Calculated properties

When the AgKSiO3 (001) surface [C2/c] (5.0 Å thick film) is calculated with DFT-PBEsol, the surface energy is 0.1 J/m².